Computed values

BAs (space group F-43m), Sc replacing B at the coherent twin interface with (111) twin plane, rotation twin, q = 0 by PBEsol on rescaled r2SCAN geometries (VASP) (remark: not checked against measurements; a lower structure may be missing) -> segregation energy at the site closest to the fault plane (negative = bound) 0.095 eV, E_seg at the most stable site near the fault, negative for binding -0.075 eV
bare θ-TaN(0001), ending in Ta, O atom (in C2H5O; bonded to C, and to 3 Ta of the surface) of reacted EtOH (split into C2H5O (on Ta) and H (on Ta)), coverage 1.12 per nm² by r2SCAN+rVV10 (remark: the surface is metastable, as it has a lower form; other products may be lower) -> O–C bond length 1.47 Å, shortest O–Ta bond length to the surface 2.07 Å, distance from O to the farthest surface Ta atom bonded to it 2.26 Å, vertical offset Δz from the highest non-H atom of the pre-adsorption surface 1.4 Å
amorphous InGaZnO4 (cooled at 270 K/ps), O atom (neighbours Ga at 1.89 Å (which has 4 O), Ga at 1.91 Å (4 O), Ga at 1.98 Å (4 O); 1.68 Å from the defect) at an O vacancy (charge +2; the missing O was bonded to 1 In and 2 Ga; nearest metals Ga at 1.6 Å, Ga at 2.1 Å, In at 2.3 Å, In at 3.3 Å and Zn at 3.6 Å), 1 eV broadening, energy scale calibrated to ZnO's measured peak by r2SCAN with half a core hole (remark: not checked against measurements; a learned potential made the glass; includes a lasting rearrangement of the glass) -> cross section at the 1st of 2 maxima in the O K-edge NEXAFS spectrum 1.40 Mb, σ_peak (O K-edge, 2nd of 2 peaks) 0.58 Mb
reaction N2H4* → 2 NH2* on Ru(0001) precovered with 1.3 chd per nm², 1.59 nm² cell, chd: 1,3-cyclohexadiene by harmonic transition-state theory on optB88-vdW//rev-vdW-DF2 (remark: the same calculation in rev-vdW-DF2 missed its lab check on clean surfaces' barriers; the search may have missed a lower arrangement of the layer; any barrier to entering the layer is left out) -> decadic logarithm of the reactive sticking coefficient at 300 °C in the absence of blocking by the layer 0.0
beta-Ga2O3, nitrogen substitutional on oxygen complexed with a sulfur substitutional on oxygen, charge 0, spin 1/2, on the O site with 3 Ga at a mean 1.91 Å and the O site with 3 Ga at a mean 1.87 Å, about C1 symmetry, nucleus: Ga with 4 O at 1.83 to 1.86 Å, 3.29 Å from the atom with the most spin by HSE06 (remark: this charge is never the stable one; the isotropic part lacks core polarization) -> isotropic hf interaction constant a of ⁶⁹Ga -8.26 MHz, axial hyperfine coupling constant b of ⁶⁹Ga (with A∥ = a + 2b) 0.39 MHz
amorphous ZrO2 on amorphous Al2O3, O vacancy (charge +2; 1.1 Å into the amorphous Al2O3 from the interface; nearest its centre are O at 1.5 Å, Al at 1.7 Å and Al at 2.2 Å) in a stack by PBEsol on HSE06 geometries (remark: atoms' shifts narrowly missed their lab check; one small model of the interface) -> defect-induced initial-state O 1s binding-energy shift for one atom 2.7 Å from the defect center (lower-valued of 2 site types at that distance) 0.18 eV, defect-induced initial-state O 1s binding-energy shift for one atom 2.7 Å from the defect center (higher-valued of 2 site types at that distance) 0.76 eV, defect-induced initial-state O 1s binding-energy shift for one atom 2.9 Å from the defect center (lower-valued of 2 site types at that distance) 0.25 eV, defect-induced initial-state O 1s binding-energy shift for one atom 2.9 Å from the defect center (higher-valued of 2 site types at that distance) 0.58 eV, initial-state O 1s binding energy shift due to the defect, for a single atom 3.0 Å from the defect centre 0.28 eV, initial-state Al 2p binding energy shift due to the defect, for a single atom 3.2 Å from the defect centre 0.60 eV
amorphous In-Ga-Zn oxide (In:Ga:Zn = 2:1:1), In atom (bonded to 6 O; 2.45 Å from the defect) at interstitial H (charge +1; as a hydroxyl; nearest metals In at 2.5 Å, In at 2.5 Å, Ga at 2.5 Å, Ga at 2.5 Å and In at 2.9 Å) by r2SCAN (remark: such values missed their lab check, which had only other elements; a learned potential made the glass) -> ¹¹⁵In quadrupolar coupling constant C_Q -119 MHz, η (EFG) 0.88
(benzene)(1,3-cyclohexadiene)ruthenium adsorbed on bare Cu2O(111), undissociated, 0.81 molecules/nm² by r2SCAN+rVV10 (remark: partly dissociated, with a bond stretched by over 18%; the surface is metastable, as it has a lower form) -> E(adsorbate in adsorbed geometry) − E(relaxed free adsorbate) 3.30 eV, interaction energy of adsorbate and substrate frozen in their adsorbed geometries -6.28 eV
monoclinic HfO2 (space group P21/c), titanium substitutional on hafnium complexed with a fluorine interstitial defect, charge -2, spin 1/2, about C1 symmetry, nucleus: O with 1 Ti at 1.97 Å and 2 Hf at 2.05 to 2.08 Å, 1.97 Å from the atom with the most spin by HSE06 -> a_iso(¹⁷O) 3.60 MHz, uniaxial hyperfine constant b of the oxygen-17 nucleus (A∥ = a + 2b) -0.54 MHz, CQ(¹⁷O) -1.29 MHz, quadrupole asymmetry parameter 0.63, Voronoi spin population of the atom -0.002 electrons, integrated s spin density inside the atomic PAW sphere -0.001 electrons
bare Cu(100) surface, Si atom (bonded to N and 3 C) of intact adsorbed SiMe3(NMe2), surface coverage 0.99 nm⁻² by r2SCAN+rVV10 -> Si–N bond length 1.80 Å, d_min(Si–C) 1.86 Å, max. Si-C bond distance 1.88 Å, vertical offset Δz from the highest non-H atom of the pre-adsorption surface 3.5 Å
(101)-oriented alpha-cristobalite SiO2 with 4.9 Q3 Si-OH surface sites per nm², band of the Si-O stretch of O bonded to Hf and Si (mixed with the Hf-O stretch of O bonded to Hf and Si; one mode per cell) at the reacting site after the step Hf-O-H* + HfCl4 → Hf-O-HfCl3* + HCl (earlier: HfCl4 binds at O-H and loses Cl as HCl, then H2O replaces the grafted group's Cl with OH, releasing HCl (three times)), A_cell = 1.6 nm² by PBEsol (remark: not checked against measurements; the product may have lower forms) -> out-of-plane IR intensity per cell 200 km/mol
ordered PbZr0.5Ti0.5O3 (space group R3m), silver substitutional on zirconium by r2SCAN with HSE06 band edges (remark: such peaks were too low in GaN) -> photoluminescence peak energy for radiative recombination of a conduction-band electron with the defect in charge state -2 1.68 eV
bond-breaking step CF3C(O)O* → CF2C(O)O* + F* on fluorine-precovered iridium (111), 7.8 F nm⁻², lateral cell area: 1.03 nm² by r2SCAN+rVV10//rev-vdW-DF2 (remark: the same calculation in rev-vdW-DF2 missed its lab check on clean surfaces' barriers) -> forward barrier Ea,fwd, referenced to the adsorbed reactant 1.33 eV, Ea of the reverse step, with the products adsorbed apart as the reference 0.47 eV, coverage-induced shift of the transition-state energy from its clean-surface value, both relative to the gas phase -0.41 eV
ordered Mg0.125Zn0.875Se (space group F-43m), molybdenum interstitial defect, alloy with ordered site occupancies by r2SCAN -> Bader charge of the Mo atom in charge state +3 1.17 e, Bader charge of the Mo atom in charge state +2 0.92 e, Bader charge of the Mo atom in charge state +1 0.68 e, Bader charge of the Mo atom in charge state 0 0.39 e
an extra Mo atom in amorphous Sc2O3, charge +3, Fermi level at mid-gap, mean over cells' lowest sites by DD-PBE0 on r2SCAN geometries (remark: not checked against measurements; a learned potential made the glass) -> E_sol (ref. free Mo atom) -6.13 eV
amorphous As2Se3, reaction Se-Se + HF → Se-F + H-Se of one molecule with one Se-Se bond, at one 2.35 Å bond picked for a low transition state, with the attacked Se bonded to 1 Se and 1 As, and the leaving Se to 1 Se and 1 As at an angle of 92° to the bond, in the product by r2SCAN+rVV10 (remark: a learned potential made the glass; the attacked bond doesn't fully break) -> Bader atomic charge Q of the attacked selenium centre 0.25 e, leaving Se Bader charge -0.04 e, QTAIM charge of the molecule's F atom -0.67 e, transferred-H Bader charge -0.02 e